DFT results

beta-Ga2O3 in C2/m, K_Ga center, Wyckoff letter i, multiplicity 4, bonded to 6 O, mean bond length 2.00 Å by DFT-HSE06 -> magnitude of the K displacement from its lattice site for defect charge 0 0.35 Å
ZnInGaO4 in R3m, K on In's site by DD-RSH-CAM -> magnitude of the K displacement from its lattice site for defect charge 0 0.17 Å